Q: What does rev-vdW-DF2 give for the CHICO adsorbate on Ru(0001) (remark: some starts fell apart, so it may be short-lived)?
A: The minimum adsorbate–surface O–Ru distance is 2.10 Å, the minimum adsorbate–surface C–Ru distance is 2.08 Å, the minimum adsorbate–surface I–Ru distance is 2.65 Å, the internal O-C bond length of the adsorbate is 1.31 Å, the length of the C–C bond in the adsorbed state is 1.45 Å and the internal C-H bond length of the adsorbate is 1.10 Å.